First-principles data

Ag₆AsPS₈ in Pm, [100] axis strained uniaxially by -2.4% by DFT-PBEsol -> average volume per atom 21 Å^3/atom
In4GaAl3As8 in I-4m2 by PET-MAD-S 1.6+D3(BJ) (machine-learned potential) -> elastic tensor component C44 42.23 GPa, Poisson's ratio (Voigt–Reuss–Hill average) 0.287, Vickers hardness HV from an empirical formula 4.768 GPa, longitudinal sound speed in the polycrystalline material 4.599 km s⁻¹, aggregate shear-wave velocity VS 2.514 km s⁻¹, Debye temperature (elastic) 285.0 K
thallium tantalum sulfide (Tl₃TaS₄) in I-43m by SOGGA11 -> formation energy per atom -0.7 eV/atom
ordered Cd₀.₆Hg₀.₄S in R3m, [0001] axis strained uniaxially by -2% by DFT-PBEsol -> lowest zone-centre optic mode frequency (negative when imaginary) 20.68 cm-1